First-principles data

Within DFT-r2SCAN, CoPdGe2 [P21] (remark: doubtful: it includes the strain energy of another functional's geometry) is found to have a ΔEf of -0.08 eV atom⁻¹.